DFT results

When the (20-1) facet of Y2MnCoSi2C in No. 8 (terminated by Si over Co and, on the other side, terminated by Si over Mn) is calculated with r2SCAN, the mean surface energy is 1.82 J/m² and the mean tensile surface stress averaged over directions is 0.4 N/m.
When the (011) facet of YFe6Ga6 in No. 71 (terminated by 2 Fe over 2 Ga and, on the other side, terminated by 2 Ga over Fe) is calculated with r2SCAN, the mean surface energy is 1.85 J/m² and the mean tensile surface stress averaged over directions is 1.3 N/m.
When the (010) facet of BaAs2 in No. 7 (terminated by a half layer of Ba over 2 As, Ba and As and, on the other side, terminated by a half layer of Ba over As) is calculated with r2SCAN+rVV10, the mean surface energy is 0.57 J/m² and the mean tensile surface stress averaged over directions is 0.5 N/m.
When the (0001) facet of ZrNiGa in No. 189 (terminated by Ni2Ga3 over Zr3Ni and, on the other side, terminated by Zr3Ni over Ni2Ga3) is calculated with r2SCAN, the mean surface energy is 2.14 J/m² and the mean tensile surface stress averaged over directions is 1.9 N/m.
When the (001) facet of Fe5Ni7 in No. 12 (terminated by FeNi2 over Fe2Ni and, on the other side, terminated by FeNi2 over FeNi2 and Fe2Ni) is calculated with r2SCAN, the mean surface energy is 2.47 J/m² and the mean tensile surface stress averaged over directions is 2.4 N/m.
When the (0001) facet of SrPt3Al2 in No. 191 (terminated by SrAl2 over 3 Pt and, on the other side, terminated by 3 Pt over SrAl2) is calculated with r2SCAN, the mean surface energy is 1.72 J/m² and the mean tensile surface stress averaged over directions is 1.4 N/m.
We ran r2SCAN on the (001) facet of Cr2Al in No. 139 (terminated by Cr over Cr and, on the other side, terminated by Al over Cr) and found that its mean surface energy is 1.96 J/m² and its mean tensile surface stress averaged over directions is 0.9 N/m.
When the (101) facet of ZnNi2O4 in No. 88 (terminated by Ni over Zn and, on the other side, terminated by Zn over 2 O) is calculated with r2SCAN, the mean surface energy is 1.60 J/m² and the mean tensile surface stress averaged over directions is -0.8 N/m.
We ran r2SCAN on the (110) facet of Ho2Cu2In in No. 127 (terminated by a half layer of Ho over 2 In and, on the other side, terminated by a half layer of Ho over Cu) and found that its mean surface energy is 1.41 J/m² and its mean tensile surface stress averaged over directions is 0.9 N/m.
When the (001) facet of MnFe3Si8 in No. 123 (terminated by Si over Fe, Si, Si, Fe, Si, Si and Mn and, on the other side, terminated by Si over Fe, Si, Si and Mn) is calculated with r2SCAN, the mean surface energy is 2.35 J/m² and the mean tensile surface stress averaged over directions is 3.4 N/m.
We ran r2SCAN+rVV10 on the (10-11) surface of ScInTe2 in R3m (ending in Te over In and, on the other side, ending in Te over Sc) and found that its mean surface energy is 0.50 J/m² and its mean tensile surface stress averaged over directions is 0.3 N/m.
When the (010) surface of MgTi3Zn4 in Pmmm (ending in Ti2Zn2 over MgTiZn2 and, on the other side, ending in MgTiZn2 over Ti2Zn2) is calculated with r2SCAN, the mean surface energy is 1.58 J/m² and the mean tensile surface stress averaged over directions is 1.0 N/m.